m-HfO<sub>2</sub>, defect pair of a lanthanum substitutional on hafnium and a tungsten substitutional on hafnium by PBE0 (remark: some electrons of La_Hf–W_Hf(-4) may be the host's own; some electrons of W_Hf(-3) may be the host's own) → binding energy of the complex for (La<sub>Hf</sub>-W<sub>Hf</sub>)<sup>-4</sup> from La<sub>Hf</sub><sup>-1</sup> + W<sub>Hf</sub><sup>-3</sup> (positive if bound) 0.01 eV
sapphire (Al<sub>2</sub>O<sub>3</sub>), defect pair of a calcium substitutional on aluminum and a gallium substitutional on aluminum by HSE06 hybrid DFT (remark: some electrons of Ca_Al–Ga_Al(-3) may be the host's own; some electrons of Ga_Al(-2) may be the host's own) → binding energy of the complex for (Ca<sub>Al</sub>-Ga<sub>Al</sub>)<sup>-3</sup> from Ca<sub>Al</sub><sup>-1</sup> + Ga<sub>Al</sub><sup>-2</sup> (positive if bound) -0.56 eV
monoclinic ordered Hf<sub>0.5</sub>Zr<sub>0.5</sub>O<sub>2</sub> (space group Pc, no. 7), defect pair of a scandium substitutional on hafnium and a tantalum substitutional on hafnium, ordered mixed crystal by HSE06 hybrid DFT (remark: some electrons of Sc_Hf–Ta_Hf(-4) may be the host's own; some electrons of Ta_Hf(-3) may be the host's own) → binding energy of the complex for (Sc<sub>Hf</sub>-Ta<sub>Hf</sub>)<sup>-4</sup> from Sc<sub>Hf</sub><sup>-1</sup> + Ta<sub>Hf</sub><sup>-3</sup> (positive if bound) -0.24 eV
ZrSiO4 (space group I41/amd), F on O's site next to interstitial H by r2SCAN meta-GGA → binding energy of the complex for (F<sub>O</sub>-H<sub>i</sub>)<sup>+2</sup> from F<sub>O</sub><sup>+1</sup> + H<sub>i</sub><sup>+1</sup> (positive if bound) -0.24 eV, binding energy of the complex for (F<sub>O</sub>-H<sub>i</sub>)<sup>0</sup> from F<sub>O</sub><sup>+1</sup> + H<sub>i</sub><sup>-1</sup> (positive if bound) 1.32 eV, binding energy of the complex for (F<sub>O</sub>-H<sub>i</sub>)<sup>-1</sup> from F<sub>O</sub><sup>0</sup> + H<sub>i</sub><sup>-1</sup> (positive if bound) 1.14 eV
monoclinic O<sub>2</sub>Zr, defect pair of a silicon substitutional on zirconium and an interstitial hydrogen atom by PBE0 → binding energy of the complex for (Si<sub>Zr</sub>-H<sub>i</sub>)<sup>+1</sup> from Si<sub>Zr</sub><sup>0</sup> + H<sub>i</sub><sup>+1</sup> (positive if bound) 0.76 eV, binding energy of the complex for (Si<sub>Zr</sub>-H<sub>i</sub>)<sup>-1</sup> from Si<sub>Zr</sub><sup>0</sup> + H<sub>i</sub><sup>-1</sup> (positive if bound) 1.75 eV
α-quartz O<sub>2</sub>Si, defect pair of an aluminum substitutional on silicon and a zirconium substitutional on silicon by r2SCAN meta-GGA → binding energy of the complex for (Al<sub>Si</sub>-Zr<sub>Si</sub>)<sup>0</sup> from Al<sub>Si</sub><sup>0</sup> + Zr<sub>Si</sub><sup>0</sup> (positive if bound) -0.04 eV, binding energy of the complex for (Al<sub>Si</sub>-Zr<sub>Si</sub>)<sup>-1</sup> from Al<sub>Si</sub><sup>-1</sup> + Zr<sub>Si</sub><sup>0</sup> (positive if bound) -0.13 eV
wurtzite GaN, defect pair of an aluminum substitutional on gallium and an oxygen substitutional on nitrogen by HSE06 hybrid DFT → binding energy of the complex for Fermi level at the valence band maximum (positive if bound) 0.07 eV, binding energy of the complex for Fermi level in the middle of the gap (positive if bound) 0.07 eV, binding energy of the complex for Fermi level at the conduction band minimum (positive if bound) 0.07 eV, binding energy of the complex for neutral pair from neutral constituents (positive if bound) 0.07 eV
zinc-blende GaSb, defect pair of a beryllium substitutional on gallium and a zinc substitutional on gallium by HSE06 hybrid DFT → binding energy of the complex for (Be<sub>Ga</sub>-Zn<sub>Ga</sub>)<sup>-2</sup> from Be<sub>Ga</sub><sup>-1</sup> + Zn<sub>Ga</sub><sup>-1</sup> (positive if bound) -0.23 eV
diamond-cubic Ge (space group Fd-3m, no. 227), defect pair of substitutional nitrogen and substitutional nitrogen by HSE06 hybrid DFT → binding energy of the complex for (N<sub>Ge</sub>-N<sub>Ge</sub>)<sup>0</sup> from N<sub>Ge</sub><sup>0</sup> + N<sub>Ge</sub><sup>0</sup> (positive if bound) 2.16 eV
zinc-blende SiGe (space group F-43m), C on Si's site next to a vacancy of Ge, an ordered alloy by HSE06 hybrid DFT (remark: C_Si–v_Ge(-2) can rearrange into a lower defect; C_Si(0) can rearrange into a lower defect; v_Ge(-2) can rearrange into a lower defect) → binding energy of the complex for (C<sub>Si</sub>-v<sub>Ge</sub>)<sup>-2</sup> from C<sub>Si</sub><sup>0</sup> + v<sub>Ge</sub><sup>-2</sup> (positive if bound) 0.34 eV
diamond cubic Si (space group Fd-3m, no. 227), defect pair of substitutional aluminum and substitutional indium by HSE06 hybrid DFT → binding energy of the complex for (Al<sub>Si</sub>-In<sub>Si</sub>)<sup>0</sup> from Al<sub>Si</sub><sup>-1</sup> + In<sub>Si</sub><sup>0</sup> + h⁺ (positive if bound) 0.89 eV, binding energy of the complex for (Al<sub>Si</sub>-In<sub>Si</sub>)<sup>-1</sup> from Al<sub>Si</sub><sup>-1</sup> + In<sub>Si</sub><sup>0</sup> (positive if bound) 0.26 eV, binding energy of the complex for (Al<sub>Si</sub>-In<sub>Si</sub>)<sup>-2</sup> from Al<sub>Si</sub><sup>-1</sup> + In<sub>Si</sub><sup>-1</sup> (positive if bound) -0.73 eV
monoclinic GaInO<sub>4</sub>Zn (space group P2/m, no. 10), defect pair of a hafnium substitutional on indium and a missing gallium atom, ordered mixed crystal by PBE0 (remark: Hf_In–v_Ga can rearrange into a lower defect; v_Ga can rearrange into a lower defect) → binding energy of the complex for (Hf<sub>In</sub>-v<sub>Ga</sub>)<sup>-2</sup> from Hf<sub>In</sub><sup>+1</sup> + v<sub>Ga</sub><sup>-3</sup> (positive if bound) 1.11 eV
β-Ga<sub>2</sub>O<sub>3</sub> (space group C2/m, no. 12), defect pair of a carbon substitutional on oxygen and a titanium substitutional on gallium by r2SCAN meta-GGA (remark: the host may rearrange around C_O–Ti_Ga(+5); C_O–Ti_Ga(+5) may not be converged) → binding energy of the complex for (C<sub>O</sub>-Ti<sub>Ga</sub>)<sup>+5</sup> from C<sub>O</sub><sup>+4</sup> + Ti<sub>Ga</sub><sup>+1</sup> (positive if bound) -1.71 eV